Crystal  System  Theory  Remark  (+/0) CTL above the VBM [eV]  Pressure coefficient of ε(+1/0) − E_V [meV/GPa]  Pressure coefficient of E_C − ε(+1/0) [meV/GPa]
c-Si  Li interstitial defect complexed with a substitutional Au impurity, in its lowest form at each charge  DD-r2SCAN  the spin is unsure  0.26  -5  -12